Simulation summary

GeSb2Se4 (#160)
functional: rev-vdW-DF2
remark: doubtful: the gap is so narrow that the bands may be inverted
electron effective mass: 0.17 m_0

MgCdZn2Te4 (Cm)
functional: DFT (PBEsol)
electron effective mass: 0.10 m_0